Calculated properties

A neutral V vacancy in V6WSi [Pm-3] (32-atom cell, from the pure elements) was studied in r²SCAN+SOC, where its E_form equals 3.10 eV.
Within HSE06 hybrid DFT, the point defect Se_i^× in monoclinic BaAl4Se7 [Pc, monoclinic] (24-atom supercell, referenced to the pure elements) is found to have an E_form of 1.41 eV.
Within MACE-MPA-0 (machine-learned potential), the point defect V_Ni^× (site 2 of 5) in tetragonal NbNi14Zn [P4/mmm, tetragonal] (32-atom supercell, referenced to the pure elements) is found to have an E_form of 1.20 eV.
Within r2SCAN meta-GGA, the point defect V_Zr^× in tetragonal ZrRh2Cu [P4/mmm, tetragonal] (32-atom supercell, referenced to the pure elements) is found to have an E_form of 5.27 eV.
Within PET-OMAD-S (machine-learned potential), the point defect V_Cd^× (site 1 of 4) in orthorhombic Cd8STe7 [Amm2, orthorhombic] (32-atom supercell, referenced to the pure elements) is found to have an E_form of 2.28 eV.
Within DFT (PBEsol), the point defect Vac_Ta^× (site 1 of 2) in hexagonal Ta3V2N5 [P-6m2, hexagonal] (40-atom supercell, referenced to the pure elements) is found to have an E_form of 3.81 eV.
Within DFT (PBEsol), a neutral La vacancy in La2PoH4 [R-3m] (49-atom cell, from the pure elements) is found to have an E_form of 6.60 eV.
A neutral O interstitial in La2MnNiO6 [P21/c] (40-atom cell, from the pure elements) was studied in DFT (PBEsol) (remark: doubtful: the cells may differ in a second way, such as a distortion that only some of them made, so their differences needn't come from the stated change), where its E_form equals 1.95 eV.
Within PET-OMat-S (machine-learned potential), a neutral Rh vacancy (site 2 of 3) in WRh3 [C2/m] (32-atom cell, Rh-rich) is found to have an E_form of 2.77 eV.
Within optPBE-vdW, the point defect V_Co^× (9-fold site) in hexagonal Hf2Co12Si7 [P-6, hexagonal] (42-atom supercell, referenced to the pure elements) (remark: doubtful: it includes the strain energy of another functional's geometry) is found to have an E_form of 1.90 eV.
The point defect V_Nb^× (site 3 of 3) in trigonal Nb10Ge7 [P-31m, trigonal] (34-site supercell, μ_Nb at the Nb-rich limit) was studied in r2SCAN meta-GGA, where its E_form equals 1.65 eV.
Within TM, the point defect V_O^× in orthorhombic YTaN2O [Pmc21, orthorhombic] (40-atom supercell, referenced to the pure elements) (remark: doubtful: it includes the strain energy of another functional's geometry) is found to have an E_form of 5.23 eV.